DFT results

Calculations on MgGeZnSe3 (P3m1) (at 0.5 GPa) with r2SCANh yield a calculated energy gap of 0.63 eV.
Calculations on Cu1 Ir1 Sc2 (Fm-3m) with optB86b-vdW yield a cell volume per atom of 16.6 Å^3/atom.